unimolecular rate theory on PBE0-D3(BJ) predicts that gaseous CH3CH2NH2 (10 Pa in 100 Pa of N2) (remark: the same calculation in ωB97M-V missed its lab check on main-group rates) has a base-10 logarithm of the total one-step unimolecular dissociation rate in s⁻¹ at 100 °C of -25.3, a base-10 logarithm of the total one-step unimolecular dissociation rate in s⁻¹ at 200 °C of -17.1, a base-10 logarithm of the total one-step unimolecular dissociation rate in s⁻¹ at 300 °C of -11.5, a base-10 logarithm of the total one-step unimolecular dissociation rate in s⁻¹ at 400 °C of -7.4 and a temperature giving a total first-order rate constant of 0.01 s⁻¹ for one-step unimolecular decomposition of 605 °C.

unimolecular rate theory on ωB97M-V//PBE0-D3(BJ) gives gaseous Al(Me-amd)(C2H5)2 (10 Pa in 100 Pa of N2, Me-amd: N,N'-dimethylacetamidinate) (remark: this method missed its lab check on main-group rates) a base-10 logarithm of the total one-step unimolecular dissociation rate in s⁻¹ at 400 °C of -2.7.